Within DFT-r2SCAN, Pd5Ag3Au4 (Pmm2) is found to have a calculated bandgap of 0.00 eV.